Computed values

- Ni4GeAs in P21/m: r²SCAN heat of formation -0.22 eV/atom
- (110)-oriented RbNa₂BiTe₃ surface in No. 198: r²SCAN+rVV10 E_surf 0.30 J/m^2
- (211)-oriented ZrAs₂ surface in No. 140: r²SCAN workfunction 4.70 eV
- In3Se2 in R-3m, (01-15) surface: r²SCAN+rVV10 workfunction 4.20 eV
- Cd4Ta3SbO14 in R-3m, (10-17) surface: r²SCAN E_surf 1.48 J/m^2
- (101̄0)-oriented KGd₂H₂S₂ surface in No. 194: r²SCAN E_surf 0.63 J/m^2
- (211)-oriented SmPt₂Ge surface in No. 62: LDA workfunction 4.31 eV
- Pb₃ZnNb₂O₉ in No. 8: HSE06 calculated minimum direct band gap 3.68 eV, calculated energy gap including spin-orbit interaction 3.42 eV